- bare CoSi2(111), ending in a Si-Co-Si trilayer, surface Co atom (bonded to 7 Si, and to C of the adsorbate; 0.3 Å below the adsorbate-free surface's top heavy atom) beside intact adsorbed CO, coverage 0.91 per nm²: RPBE ΔSCF on r2SCAN+rVV10 geometries (remark: its lab check passed, but had no case like this; its calibration, in a metal, may not carry over) core-level Co 2p3/2 binding energy (from the Fermi level, calibrated to one measured line) 779.06 eV